First-principles data

Crystal & Symmetry & Method & Result \\
\hline
SrPtCuGe2 & I-4m2 & r2SCAN & bare conduction-electron plasma energy E_p 5.46 eV; smallest principal Drude plasma energy ħω_p 5.30 eV; lowest-energy plasmon 14.35 eV; quasi-static Q_LSPR (−ε_1/ε_2) at 633 nm 0.18; solar absorptance at zero transmittance 42 %; fraction of daylight transmitted by a 10-nm-thick film 49 % \\
MgGa2P2 & P63/mmc & r2SCAN & elastic constant C11 155 GPa; elastic constant C12 42.3 GPa; elastic constant C13 35.3 GPa; elastic constant C33 154 GPa; elastic constant C44 38.8 GPa \\